Calculated properties

Q: What does DFT (r2SCAN) give for arsenopyrite-type FeAsTe?
A: The density ρ is 7.71 g cm⁻³, the energy relative to competing phases is 42 meV per atom, the atomization energy per atom is 3.34 eV atom⁻¹ and the N(EF) is 0.22 per eV per atom.
Experimentally, it has a density of 7.98 g/cm³ (arsenopyrite type, 298 K, X-ray density).

Task: estimate the r2SCAN+rVV10 result for Nb2Te3 [#194].
Answer: density ρ 7.57 g cm⁻³, atomization energy per atom 4.65 eV atom⁻¹ and N(EF) 0.491 per eV per atom